Calculations on a (110)-oriented surface of Bi₂O₂(BO₃) (Cmc2₁) with r2SCAN+rVV10 yield a workfunction of 5.25 eV.
Calculations on GaSiTe (R3̄m) with HSE06 yield a computed minimum direct band gap of 1.62 eV.